Computed values

Compound, Case, Functional, Remark, Result
Pnma tin selenide (100) with a Fm-3m platinum(111) overlayer, -, r2SCAN+rVV10 with HSE06 band edges, this method failed a lab check: a barrier's change between two metals on one substrate, electron barrier 0.34 eV; hole barrier 0.65 eV
tungsten/boron phosphide (110) metal-semiconductor junction, -, r2SCAN with HSE06 band edges, this method failed a lab check: a barrier's change between two contacts on one III–V crystal; this method failed a lab check: a barrier's change between two nitrides or other such compounds on Si or Ge, electron barrier 1.17 eV; hole barrier 0.78 eV
F-43m gallium antimonide (110) with a Fm-3m neodymium monotelluride (100) overlayer, -, r2SCAN+rVV10 with HSE06 band edges, this method failed a lab check: a barrier's change between two metals on one substrate; 4f levels left out, electron barrier 0.85 eV; hole barrier -0.24 eV
P63/mmc Ta2AlC(0001) on F-43m SiC(111)B, -, r2SCAN+rVV10 with HSE06 band edges, this method failed a lab check: a barrier's change between two metals on one substrate, electron barrier 0.22 eV; hole barrier 2.00 eV
I4/mmm Ba4As2O(001) with a Pm-3m NdCd(100) overlayer, -, r2SCAN+rVV10 with HSE06 band edges, this method failed a lab check: a barrier's change between two metals on one substrate; 4f levels left out, electron barrier -0.13 eV; hole barrier 1.26 eV
HfGe on SiGe(001), -, r2SCAN with HSE06 band edges, -, electron barrier 0.61 eV; hole barrier 0.43 eV
P63/mmc CaIn2P2(0001) with a Fm-3m titanium nitride (100) overlayer, -, r2SCAN+rVV10 with HSE06 band edges, this method failed a lab check: a barrier's change between two metals on one substrate, electron barrier 1.17 eV; hole barrier -0.03 eV
I-42d zinc tin arsenide (110) with a Pm-3m Pd3Sn(110) overlayer, -, r2SCAN+rVV10 with HSE06 band edges, this method failed a lab check: a barrier's change between two metals on one substrate, electron barrier 0.35 eV; hole barrier 0.29 eV
"pentaniobium trisilicide/silicon(100) metal-semiconductor junction, with Ga segregated at the interface", -, r2SCAN with HSE06 band edges, this method failed its lab check, electron barrier 0.42 eV; hole barrier 0.70 eV
interstitial fluorine impurity at the interface between Al(001) and Ge(001), 1.55×10¹⁴ per cm², hybrid DFT (HSE06), another sort of site lies lower; a lone dopant may differ; an idealized interface; the same calculation in r2SCAN failed its lab check, electron barrier 0.43 eV; hole barrier 0.32 eV
amorphous Y0.8Mg0.2O1.4 on 4H-SiC, -, r2SCAN with hybrid band edges, a learned potential made the glass; this method failed a lab check: barrier for electrons, electron barrier 0.187 eV
Si(001)/WSi2(110) heterointerface with Ga atoms occupying Si sites, 1.12×10¹⁴ per cm², DFT (r2SCAN), an idealized interface; this method failed its lab check, electron barrier 0.55 eV; hole barrier 0.23 eV
"dinickel silicide/silicon(100) metal-semiconductor junction, with Ge segregated at the interface", -, r2SCAN with HSE06 band edges, this method failed its lab check, electron barrier 0.56 eV; hole barrier 0.56 eV
rhenium/indium arsenide (110) metal-semiconductor junction, -, r2SCAN with HSE06 band edges, this method failed a lab check: a barrier's change between two contacts on one III–V crystal; this method failed a lab check: a barrier's change between two nitrides or other such compounds on Si or Ge, electron barrier -0.61 eV; hole barrier 0.86 eV
Pd3Pb/β-Ga2O3(100) metal-semiconductor junction, -, r2SCAN with HSE06 band edges, this method failed its lab check, electron barrier 0.51 eV; hole barrier 3.67 eV
rhodium germanide/6H-SiC(0001) metal-semiconductor junction, -, r2SCAN with HSE06 band edges, this method failed its lab check, electron barrier 1.35 eV; hole barrier 1.56 eV
europium/Ga2AsP(110) metal-semiconductor junction, -, r2SCAN with HSE06 band edges, this method failed a lab check: a barrier's change between two contacts on one III–V crystal; this method failed a lab check: a barrier's change between two nitrides or other such compounds on Si or Ge, electron barrier 0.93 eV; hole barrier 0.87 eV
BeCu on BeTe(110), -, r2SCAN with HSE06 band edges, this method failed its lab check, electron barrier 1.46 eV; hole barrier 0.95 eV
"HfSi2 on Si(001), with segregated Te", -, r2SCAN with HSE06 band edges, this method failed its lab check, electron barrier 0.24 eV; hole barrier 0.88 eV
Pnma calcium scandate (100) with a R-3m diyttrium carbide (0001) overlayer, -, r2SCAN+rVV10 with HSE06 band edges, this method failed a lab check: a barrier's change between two metals on one substrate, electron barrier 1.17 eV; hole barrier 4.03 eV
Pnma AlO2H(100) with an Im-3m tantalum(110) overlayer, -, r2SCAN+rVV10 with HSE06 band edges, this method failed a lab check: a barrier's change between two metals on one substrate, electron barrier 2.95 eV; hole barrier 4.90 eV
"α-FeSi2/silicon(111) metal-semiconductor junction, with As segregated at the interface", -, r2SCAN with HSE06 band edges, this method failed its lab check, electron barrier 0.50 eV; hole barrier 0.62 eV
Pnma gadolinium scandate (110) with a P63/mmc dysprosium(0001) overlayer, -, r2SCAN+rVV10 with HSE06 band edges, this method failed a lab check: a barrier's change between two metals on one substrate; 4f levels left out, electron barrier 1.64 eV; hole barrier 4.64 eV
C2/m TaAs2(100) on Pnma GeSe(100), -, r2SCAN+rVV10 with HSE06 band edges, this method failed a lab check: a barrier's change between two metals on one substrate, electron barrier 0.54 eV; hole barrier 0.79 eV
PtCoO2/c-BN(001) metal-semiconductor junction, -, r2SCAN with HSE06 band edges, this method failed its lab check, electron barrier 4.27 eV; hole barrier 1.51 eV
Ti3Rh5 on ZnO(10-10), -, r2SCAN with HSE06 band edges, this method failed its lab check, electron barrier -0.18 eV; hole barrier 2.68 eV
I4/mmm Pt2Si(101) on P42/mmc PtS(100), -, r2SCAN+rVV10 with HSE06 band edges, this method failed a lab check: a barrier's change between two metals on one substrate, electron barrier 0.97 eV; hole barrier 0.60 eV
lithium/diamond(100) metal-semiconductor junction, -, r2SCAN with HSE06 band edges, this method failed its lab check, electron barrier 4.55 eV; hole barrier 0.75 eV
IrGe on SiGe(001), -, r2SCAN with HSE06 band edges, -, electron barrier 0.83 eV; hole barrier 0.20 eV
Fd-3m silicon(100) with an I4/mcm Zr2Ni(110) overlayer, -, r2SCAN+rVV10 with HSE06 band edges, this method failed a lab check: a barrier's change between two metals on one substrate, electron barrier 0.39 eV; hole barrier 0.73 eV
Ti on AlGaN2(10-10), -, r2SCAN with HSE06 band edges, this method failed its lab check, electron barrier 1.90 eV; hole barrier 2.28 eV
Fm-3m Ni(111) on R-3m RbNdS2(0001), -, r2SCAN+rVV10 with HSE06 band edges, this method failed a lab check: a barrier's change between two metals on one substrate; 4f levels left out, electron barrier 2.80 eV; hole barrier 0.28 eV